First-principles data

zinc-blende aluminum phosphide
functional: r²SCAN
mean atomic volume: 20 Å³ per atom